Zn₃Mo₂O₉ (P2₁/m) by HSE06 with spin-orbit coupling where it matters, at 300 K -> electron density-of-states effective mass (HSE06) 4.38 m_0